Computed values

MeOH adsorbed on diamond(100)-(2×1), with one H on each dimer atom, molecular adsorption, coverage 0.99 nm⁻²
functional: HSE06-D3//r²SCAN+rVV10
remark: not checked against measurements
adsorption energy (negative if bound): -0.20 eV

NaCl-type MgO with 2 Sr substituted for Mg per 16 formula units, one quasi-random cell, stress-free, space group Fmmm, pseudocubic axes a ≤ b ≤ c, single domain at 0 K and fixed strain
functional: DFT (PBEsol)
remark: not checked against measurements; r2SCAN+rVV10 misses the rise in permittivity seen in real (Be,Mg)O films
secant permittivity along c between ±1 MV/cm: 19.9
Pc(Ec = 1 MV/cm) − Pc(0) for a field along c: 1.67 μC/cm2
stored energy density at 1 MV/cm along the c axis: 0.83 J/cm³

Si0.5Ge0.5(100)-(2×1), with one H on each dimer atom, etch step (*GeH)(*Si)2SiH + HF(g) → (*Si)2SiHF + *GeH2 (HF breaking the Si-Ge dimer bond), at the Si that starts bonded to H at 1.49, Si at 2.35, Si at 2.36 and Ge at 2.46 Å, whose 2.46 Å bond breaks, 1.22 nm² cell
functional: r²SCAN+rVV10
remark: not checked against measurements; one random arrangement of the alloy
initial-state adsorption energy Ead (negative for binding): -0.20 eV
ΔE_rxn from isolated reactants to product: -1.17 eV

iPrOH adsorbed on bare cubic TaN(100), distorted, coverage 0.65 per nm², intact
functional: vdW-DF2
remark: the thin slab distorts; the surface is metastable, as it has a lower form
closest bonding distance of adsorbate O to surface Ta: 2.27 Å

amorphous In-Ga-Zn-O (In:Ga:Zn = 3:1:2), In atom (bonded to 6 O; 3.81 Å from the defect) at an O vacancy holding one H (charge +1; as H on metal; the missing O was bonded to 2 In, 1 Ga and 1 Zn; nearest metals In at 2.0 Å, In at 2.2 Å, Ga at 2.3 Å, Zn at 2.9 Å and Ga at 3.3 Å)
functional: r2SCAN meta-GGA
remark: not checked against measurements; a learned potential made the glass; without the cell's charged background, about 0.2 eV higher per unit of positive charge; with the core hole its sign may differ
initial-state ΔBE(In 1s) vs. the In mean in the defect-free film: -0.24 eV
initial-state In 1s core-level shift (CLS) from the same atom's binding energy in the pristine structure: -0.09 eV

an isolated pair of neutral Ca and Se atoms, lowest electronic state found, head-on collision, by centre-of-mass energy
functional: scalar-relativistic PBE0
remark: not checked against measurements
distance of closest approach at 1 eV: 1.861 Å
distance of closest approach at 3 eV: 1.779 Å
distance of closest approach at 10 eV: 1.598 Å
distance of closest approach at 30 eV: 1.339 Å
distance of closest approach at 100 eV: 1.043 Å
distance of closest approach at 300 eV: 0.779 Å

amorphous InGaZnO₄ generated with a cooling rate of 3 K/ps, O atom (bonded to 1 Ga and 2 Zn; 3.22 Å from the defect) at an O vacancy (charge +2; the missing O was bonded to 1 In and 2 Ga; nearest metals Ga at 2.2 Å, In at 2.5 Å, Ga at 2.7 Å, Ga at 3.2 Å and In at 3.7 Å)
functional: HSE06 on r²SCAN geometries
remark: such values missed their lab check; a learned potential made the glass; includes a lasting rearrangement of the glass
C_Q(¹⁷O): 3.53 MHz

step in which adsorbed RuCl(CO)₃ and adsorbed AlH₃Cl react to give adsorbed RuHCl(CO)₃ and adsorbed AlH₂Cl on Al-terminated RuAl(100)
functional: harmonic transition-state theory on RPBE//rev-vdW-DF2
remark: only an estimate, as no saddle converged
log10 of the forward rate constant in s⁻¹ at 200 °C, per site at unit coverages: 5.3
log10 of the forward rate constant in s⁻¹ at 300 °C, per site at unit coverages: 7.0
log10 of the forward rate constant in s⁻¹ at 400 °C, per site at unit coverages: 8.2
lg(k_rev/s⁻¹) at 300 °C, site-normalised, unit coverages: 8.3

Ru (0001), bare, reaction RuCpEt(CO)2 → C9H9O2Ru* + H* (by C-H scission; RuCpEt(CO)2 = dicarbonyl(cyclopentadienyl)(ethyl)ruthenium) at a full inhibitor layer of butanethiol (bound by BuSH → C4H9S* + ½ H2; 5.7 per nm²), less one molecule per cell,, 1.57 nm² supercell
functional: optB88-vdW//r²SCAN+rVV10
remark: not checked against measurements; an unconfirmed saddle
ΔETS (vs. separated reactants): 0.84 eV
activation barrier relative to the adsorbed state: 1.65 eV
shift of the transition-state energy by the inhibitor, inhibited less uninhibited surface, each at its best site: 3.06 eV

reaction VH₃(g) + e⁻ → VH₂(g) + H⁻(g)
functional: B2GP-PLYP-D3(BJ)//ωB97X-D3(BJ)
remark: not checked against measurements
thermochemical threshold Eth(0 K): 1.62 eV

adsorbed SiF₃I on the Si-terminated (011) facet of IrSi (axes chosen so that b < a < c)
functional: detailed balance with unit sticking on optB88-vdW//rev-vdW-DF2
remark: the same calculation in rev-vdW-DF2 missed its lab check on binding energies
log10(k_des/s⁻¹) at 200 °C: 11.4
log10(k_des/s⁻¹) at 300 °C: 12.1
log10(k_des/s⁻¹) at 400 °C: 12.6

gas-phase dissociative electron attachment e⁻ + In(EtCp)Me2 → InMe2 + EtCp⁻
functional: PBE0-D3(BJ)//ωB97X-D3(BJ)
remark: not checked against measurements
thermochemical threshold Eth(0 K): 0.86 eV

the asymmetric 33.6° grain boundary (-2 -13 5)/(-3 -3 2) (Σ33) in CsCl-type ScAl
functional: r2SCAN meta-GGA
remark: a lower structure may exist; may depend on the cell's size
excess volume per unit area: 0.34 Å
minimum Al-Al internuclear distance: 2.58 Å
shortest Al–Sc interatomic distance: 2.78 Å
minimum Sc-Sc internuclear distance: 2.93 Å

substrate-free ZrO₂ film 8 cation layers thick, cut parallel to the (011) plane of the monoclinic P21/c crystal, biaxial strain ε = +1.5%, bare surfaces
functional: r²SCAN on r²SCAN+rVV10 geometries
remark: not checked against measurements
E_surf (mean of both faces, relative to the equally strained crystal): 1.53 J/m^2
energy above the unstrained bulk P21/c phase: 474.5 meV per cation
bulk energy difference ΔE (equally strained parent crystal minus unstrained monoclinic P21/c): 7.3 meV per cation
absolute vacuum-level difference between the two surfaces: 0.00 eV

amorphous In-Ga-Zn oxide (In:Ga:Zn = 1:3:2), Ga atom (neighbours O at 1.85, 1.88 and 1.89 Å; H at 1.58 Å; nearest metal Zn at 2.91 Å; 1.58 Å from the defect) at interstitial H (charge -1; as H on metal; nearest metals Ga at 1.6 Å, Ga at 2.5 Å, Zn at 2.8 Å, Zn at 2.9 Å and Zn at 3.4 Å)
functional: r2SCAN meta-GGA
remark: not checked against measurements; a learned potential made the glass; usually not the lowest form at this charge; includes a lasting rearrangement of the glass; without the cell's charged background, about 0.2 eV higher per unit of positive charge; with the core hole its sign may differ
initial-state ΔBE(Ga 1s) vs. the Ga mean in the defect-free film: -0.36 eV
initial-state Ga 1s core-level shift (CLS) from the same atom's binding energy in the pristine structure: -0.58 eV

[CrO₂F₄]2− in water, geometry: octahedral, multiplicity: 1
functional: B3LYP-D4/C-PCM with no outer waters
maximum harmonic vibrational wavenumber: 984 1/cm